Simulation summary

CeZrO$_{2}$S$_{2}$ [#160] | PBE+D3(BJ) | bulk modulus: 51 GPa
zircon-type hafnium silicate, antimony-on-silicon substitution, 1 out of 8 | PBE | net spin moment of the cell: 1 μB | largest spin moment on one atom: 0.133 μB
alpha-tantalum hemicarbide, oxygen-on-carbon substitution, 1 out of 9 | MACE-MPA-0 (machine-learned potential) | substitution energy: -0.89 eV
Cu4I3Br [P-43m] | GFN1-xTB (tight binding) | hole mass (harmonic mean over directions): 1.044 m_e | shear modulus (Hill average): 16.61 GPa | Young's modulus (Hill average): 45.11 GPa | highest zone-centre vibration of the computed cell: 186.0 cm⁻¹ | energy of mixing from CuI and CuBr in the F-43m structure: 4.464 meV/atom | Poisson's ratio (Hill average): 0.358
TaWC$_{2}$ [#187] | PBE (remark: doubtful) | density of states within about 0.4 eV of the Fermi level: 0.383 states/eV per atom
MgZnF$_{4}$ [#65], neutral missing magnesium atom, 24-atom supercell at -2% (001) epitaxial strain, {001} in tetragonal indexing | TPSS | largest spin moment on one atom: 0.257 μB
(010)-oriented BaSrMg$_{2}$ surface [#8], 6.1 Å thick | PBE | density of states within about 0.2 eV of the Fermi level: 1.355 states/eV per atom
(100)-oriented CaBe$_{2}$Ge$_{2}$ surface [#129], 4.0 Å thick | LDA (remark: doubtful: the k-mesh, or the interpolation on it, may be too coarse) | density of states within about 0.2 eV of the Fermi level: 0.394 states/eV per atom
(110)-oriented CoCuAl surface [#216], 9.8 Å thick | MACE-MPA-0 (machine-learned potential) | surface energy: 0.26 J/m²
Ga$_{2}$BAs$_{3}$ [#44] | HSE06 | calculated smallest direct gap: 1.379 eV
Na$_{6}$Cl$_{5}$Br [#10], neutral missing sodium atom (site 4 of 4), supercell size: 24 atoms, reference: pure elements | RPBE (remark: doubtful: it includes the strain energy of another functional's geometry) | formation energy: 4.44 eV
Nb$_{4}$C$_{3}$N [#42], neutral nitrogen on the carbon site (site 1 of 2), supercell size: 24 atoms, reference: pure elements | PBE | formation energy: -2.08 eV